hexagonal boron nitride, vacancy–beryllium complex (VN–BeB), at the measured lattice, charge 0, atom: Be with 2 N at 1.56 Å, part of the defect by r2SCAN (remark: the vacancy's electrons may be shared out unevenly) => Bader charge of Be (ground state) 1.64 e
one Be atom dissolved in the fluorosilicate dielectric (SiOF) with 7% F, q = +2, average of the lowest-energy sites of the cells by r2SCAN (remark: the glass is a bond-switching model) => Bader charge of Be 1.78 e, net spin moment 0.0 μB
cubic tantalum (space group #229), vacancy-mediated beryllium diffusion, occupying the Ta lattice site, associated with a missing Ta atom by r2SCAN => Bader charge of Be (in the lowest state) 0.00 e, magnetic moment of Be (in the lowest state) 0 μB, relaxation volume (in the lowest state) -15.1 Å³, shortest Be-Ta distance (in the lowest state) 2.78 Å
one excess Be atom in methyl-terminated silicate glass (SiCOH) having 2 methyl groups per 3 Si atoms, 0 charge state, average over supercells by r2SCAN (remark: the glass is a bond-switching model) => Bader charge of Be (at the start of migration) 1.73 e, net spin moment (at the start of migration) 0.0 μB, distance from Be to its nearest atom (at the start of migration) 1.42 Å, strain energy of the glass (at the start of migration) 7.41 eV